DFT results

MgZnO2 in space group Pmc2₁ doped to 1.3×10²¹ cm⁻³ with W on the Zn sublattice (6.25% of sites), ordered alloy, periodic array of neutral dopants, at the undoped r2SCAN lattice, third-lowest competing form, site symmetry m
functional: r2SCAN
remark: not checked against measurements
energy relative to the preferred form with site symmetry 1: 0.36 eV
mean nearest-neighbor distance of W: 2.032 Å
shortest nearest-neighbor distance of W: 1.906 Å
longest nearest-neighbor distance of W: 2.077 Å
displacement of W from the lattice site: 0.36 Å
magnetic moment per dopant: 2.89 μB

4H-SiC (P63mc) with a substitutional Mg concentration of 3.0×10²¹/cm³ (6.25% of C lattice sites), periodic array of neutral dopants, site beside 4 Si (quasi-cubic), at the undoped r2SCAN lattice, lowest competing form, moved to the site beside 4 Si (hexagonal), site symmetry 1
functional: r2SCAN
remark: not checked against measurements
energy relative to the preferred form with site symmetry 1: 0.12 eV
mean nearest-neighbor distance of Mg: 2.344 Å
shortest nearest-neighbor distance of Mg: 2.231 Å
longest nearest-neighbor distance of Mg: 2.430 Å
displacement of Mg from the lattice site: 0.83 Å